TaSbO5 (Pmc21) | DFT (r2SCAN) (remark: doubtful) | calculated E_g^dir: 1.462 eV
AgSbS16F6 (C2/c), at 0.5 GPa | rVV10 (remark: without LO-TO splitting) | top zone-centre optical mode: 591 cm^-1
copper niobium sulfide (Cu3NbS4) (I-42m) | M05-2X | calculated E_g^dir: 4.349 eV
KRuO3 (R-3), +1.5% biaxial strain in the (0001) plane | DFT (PBEsol) | atomic volume: 14.6 A^3/atom
Al4NiLa2Ge2 (I4/mmm) | DFT (r2SCAN) | average DOS within approximately ±0.2 eV of the Fermi level: 0.499 states/eV per atom
MnAg2MgO4 (P2/m), -2.25% isotropic strain within the (001) plane | MACE-MPA-0 (machine-learned potential) | atomic volume: 12.0 A^3/atom
In3AuP2Te2 (P-4m2) | DFT (PBEsol) | Hill shear modulus: 20.75 GPa | Young's modulus E in the Hill approximation: 55.66 GPa | elastic modulus C11: 87.56 GPa | elastic modulus C12: 37.21 GPa | elastic modulus C13: 49.49 GPa | elastic modulus C33: 77.66 GPa
Sn2Ta2SSe7 (P3m1), +1.6% biaxial strain in the (0001) plane | rev-vdW-DF2 | atomic volume: 24.3 A^3/atom